Calculated properties

- CHCHCCHO* → CHCHCCO* + H* on Ir(100): optB88-vdW//rev-vdW-DF2 (remark: the same calculation in rev-vdW-DF2 missed its lab check) activation energy from the adsorbed reactant 0.74 eV
- rock-salt PbSe (space group No. 225), C at an interstitial site, with the pure elements as reservoirs: HSE06 (remark: a lower state may be missing; not checked against measurements) formation energy ΔEf with the Fermi level at the center of the bandgap 5.02 eV, ground-state defect charge for EF − EV = Eg/2 0.00 e, E_form at the VBM (q = +4) 4.40 eV, E_form at the VBM (q = +2) 4.61 eV, E_form at the VBM (q = 0) 5.02 eV, E_form at the VBM (q = -2) 6.06 eV
- rock-salt MgO, Na-Na pair (Na_{Mg}–Na_{Mg}), charge 0, spin 1, about D2h symmetry, nucleus: Na with 6 O at 2.20 to 2.30 Å, part of the defect, 2.3 Å from the atom with the most spin, mean of 2 alike: r²SCAN on HSE06 geometries (remark: HSE06, which gave the structure, may spread the hole too far; the isotropic part lacks core polarization) ²³Na Fermi contact term -6.51 MHz, ²³Na dipolar hyperfine coupling T (A∥ = a_iso + 2T) -1.04 MHz
- aqueous conversion of [Pb(HPO4)(H2O)5] (pentagonal pyramidal, singlet, ligand bound by 1 phosphoryl O, protonated at phosphoryl O) to [Pb(HPO4)(H2O)4] (square pyramidal, singlet, ligand bound by 1 phosphoryl O, protonated at phosphoryl O), balanced by liquid water; ligand, in any protonation state: phosphate: ωB97M-V/SMD//B3LYP-D4 with 12 explicit outer waters and a learned potential's vibrations (remark: not checked against measurements; unsure by about 10 kJ/mol) ΔG° at 25 °C 12.0 kJ/mol
- exposed (100) plane of delta-phase ZnCl₂, reaction Zn(OH)* + Cl* + H2O(g) → Zn(OH)2* + HCl(g) at a top Zn atom (originally bonded to 4 Cl), 1.82 nm² cell: HSE06-D3(BJ)//r²SCAN+rVV10 (remark: not checked against measurements; a state may be metastable) reaction energy of ligand uptake 0.55 eV
- ligand-exchange pathway from RhCl₃ + BBr₃ to RhBrCl₂ + BBr₂Cl in the gas phase: ωB97X-D3(BJ) length of the boron–bromine bond that reacts in the second reactant 1.89 Å, MBO of the reacting B–Br bond in reactant 2 1.38, q_Hirshfeld(B) in reactant 2 0.09 e
- Re_3 cluster on monolayer WS₂, lowest form found, unreacted with the surface: rev-vdW-DF2 (remark: the same calculation in r2SCAN+rVV10 missed its lab check; the intact adatom is only metastable; rests on an intact structure that is metastable against reacting with the surface) energy per atom to break the cluster up completely into isolated adatoms on the surface 2.56 eV, energy to remove one atom from the cluster as an isolated adatom 4.10 eV
- extra Cu atom at an interstitial site near the amorphous HfO₂/amorphous InGaZn₄O₇ interface, 1.7 Å into the amorphous InGaZn4O7 from interface 2, bonded to 4 O at charge +3, bonded to 3 O + 2 Zn at charge +1, Fermi level at the VBM of amorphous InGaZn4O7, against fcc Cu: HSE06 (remark: one site in one model; includes a wider rearrangement of the stack; the defect moves or rebonds away from this site; its depth differs with its charge; a hybrid's energy for a metal is a doubtful reference; not checked against measurements) formation energy of the defect with charge q = +2 -3.54 eV
- Y_Ga at the 180° domain wall parallel to (11-20) in hexagonal wurtzite GaN, the armchair inversion boundary, charge 0, one defect per 114 Å² of wall: PBEsol on r²SCAN+rVV10 geometries (remark: not checked against measurements) binding energy of the defect to the domain wall, positive for attraction 0.124 eV, absolute value of the defect energy difference between the two domains 0.000 eV
- bond scission in Si₃H₈* yielding SiH₃SiH₂SiH₂* + H* on Si-terminated Mo₃Si(110) after adsorption of an additional 8.9 Si atoms nm⁻², 1.35 nm² cell: rev-vdW-DF2 (remark: this method missed its lab check on clean surfaces' barriers) activation energy from the adsorbed reactant 0.41 eV, activation energy of the reverse reaction from the separately adsorbed products 1.32 eV, transition-state energy referenced to the vapor-phase reactant -0.18 eV
- monoclinic HfO2 (space group P21/c), Al on Hf's site next to Al on Hf's site, net spin 1 μB at charge -1 and 0 μB at charge -2, in a metastable form at charge -2: HSE06 (remark: one charge is never the lowest (negative U)) ε(-1/-2) − Ev 1.27 eV, Ec − ε(-1/-2) 4.45 eV
- thermal ALD of NiAl on Al-terminated NiAl(100) from Ni(CH2CHCH2)2, then Al(CH3)3, doses: 10 Pa for 2 s then 100 Pa for 10 s, with 5 s purges: a mean-field microkinetic model on RPBE//rev-vdW-DF2 (worse than guessing on published processes) (remark: this model missed its lab check; growth from the precursor alone may be false; the model has no sink for the precursor's carbon, so any that stays limits growth; no growth of NiAl; that may be false, as this functional puts deposition too far uphill) net number of Al atoms deposited per unit area per cycle at 100 °C 0.00 atoms/nm², net number of Ni atoms deposited per unit area per cycle at 100 °C 0.00 atoms/nm²
- monoclinic ZrO₂, Sc-Hf pair (Sc_{Zr}–Hf_{Zr}), charge -1, atom: Hf with 7 O at 2.06 to 2.26 Å, part of the defect: PBEsol ΔSCF on r²SCAN geometries (remark: such values missed their lab check, which had only other elements; the frozen core may make Hf's shifts 10 to 20% too large) Hf 4f binding energy minus that of hafnium substituting for zirconium in charge state 0 -0.18 eV
- Si (space group No. 227), Ru_Si at the 30° Shockley partial, Burgers vector 1/6⟨112⟩, line along ⟨110⟩, glide plane (111), core structure: glide set, with its core atoms paired along the line, one defect per 15.4 Å of line: r2SCAN (remark: this method missed its lab check) defect–dislocation interaction energy at defect charge q = 0, with attraction counted as positive 0.08 eV
- HfZrO₄ (space group No. 7), W-La pair (W_{Hf}–La_{Hf}), polar orthorhombic phase, Hf and Zr in alternate (001) planes, charge -2, spin 3/2, about C1 symmetry, nucleus: Zr with 7 O at 2.08 to 2.22 Å, 3.43 Å from the atom with the most spin: HSE06 (remark: hardly checked against measurements for such a metal; the isotropic part is numerically unsure by about 3 MHz; the isotropic part lacks core polarization) isotropic hyperfine parameter a for zirconium-91 -6.66 MHz
- amorphous In-Zn-O with In:Zn = 5:1, Zn atom (bonded to 4 O; 3.11 Å from the defect) at interstitial H (charge -1; as H on metal; nearest metals In at 1.9 Å, In at 2.0 Å, In at 2.9 Å, Zn at 3.1 Å and Zn at 3.4 Å): HSE06 on r²SCAN geometries (remark: such values missed their lab check; a learned potential made the glass; usually not the lowest form at this charge; the sign means little, as η is near 1) zinc-67 quadrupolar coupling C_Q -22.7 MHz